Q: What does PBEsol give for CdO (F-43m) (+1.5% biaxial strain in the (001) plane)?
A: The energy relative to the unstrained cell is 0.643 meV/atom and the mean in-plane stress, positive in tension is 0.464 GPa.

Q: What does PET-OMAD-S (machine-learned potential) give for S1 Se2 Sn6 Te3 (C2/m, monoclinic) (+1% (001) biaxial strain)?
A: The energy relative to the unstrained cell is 0.996 meV/atom and the mean in-plane stress, positive in tension is 0.518 GPa.

Task: estimate the GFN1-xTB (tight binding) result for 4H-silicon carbide (uniaxial [1-100] strain of +2.4%, laterally clamped).
Answer: energy relative to the unstrained cell 7.838 meV/atom and uniaxial stress, positive in tension 9.122 GPa

Q: What does PBE+D3(BJ) give for Bi1 Sb3 Te6 (R3m, rhombohedral) (+1.5% (0001) biaxial strain, out-of-plane dimension fixed)?
A: The energy relative to the unstrained cell is 4.356 meV/atom and the mean in-plane stress, positive in tension is 1.406 GPa.

Task: estimate the MACE-MPA-0 (machine-learned potential) result for zinc telluride (P6₃mc, hexagonal) (-0.75% strain applied along the [11-20] axis).
Answer: energy relative to the unstrained cell 0.301 meV/atom and uniaxial stress, positive in tension -0.433 GPa

Task: estimate the MACE-MPA-0 (machine-learned potential) result for Fe1 Na1 O6 Sn2 (C2/c, monoclinic) (-1.6% (001) biaxial strain) (remark: not the ground state).
Answer: energy relative to the unstrained cell 2.116 meV/atom and mean in-plane stress, positive in tension -1.466 GPa

Task: estimate the WC result for Ge1 Si5 W3 (Fmm2, orthorhombic) (-2% strain applied along the [001] axis).
Answer: energy relative to the unstrained cell 8.407 meV/atom and uniaxial stress, positive in tension -10.39 GPa

Q: What does WC give for zinc blende boron phosphide (+0.8% (001) biaxial strain)?
A: The energy relative to the unstrained cell is 1.819 meV/atom and the mean in-plane stress, positive in tension is 3.034 GPa.